Calculations on monoclinic BAlSbAs (space group Cm, monoclinic) with HSE06 (remark: doubtful: it includes the strain energy of another functional's geometry) yield an energy relative to the Pm order with 50% unlike pairs of -42.19 meV/atom. Calculations on monoclinic In2SeS (space group Pm, monoclinic) (Pm atomic arrangement with 61% mixed pairs) with LDA (remark: doubtful: it includes the strain energy of another functional's geometry) yield an energy relative to the Pm order with 50% unlike pairs of -1.470 meV/atom. With LDA, we obtain for Mo4S5Se3 (space group Pm) (Pm order with 35% unlike pairs) (remark: doubtful: it includes the strain energy of another functional's geometry) an energy relative to the Pm order with 50% unlike pairs of 5.636 meV/atom.